First-principles data

Compound, Space group, Functional, Result, experimental value
cooperite (PtS), -, r2SCAN+rVV10, enthalpy of formation -0.52 eV/atom, formation enthalpy = -81.6 kJ/mol (cooperite)
triclinic In8Ga8Al16O47Te, "P1, triclinic", hybrid DFT (HSE06), average volume per atom 12.0 A^3/atom, -